Within r2SCAN+rVV10, w-Zn0.833Ca0.167O with a 180° domain wall on (10-10) (zigzag-type IDB*, one random solid-solution snapshot, N = 216 sites) is found to have a mean bond distance around Zn atoms in the domain interior of 1.977 angstrom, a mean bond distance around Ca atoms in the domain interior of 2.225 angstrom, a mean bond distance around Zn atoms at the domain wall of 1.975 angstrom and a mean bond distance around Ca atoms at the domain wall of 2.247 angstrom.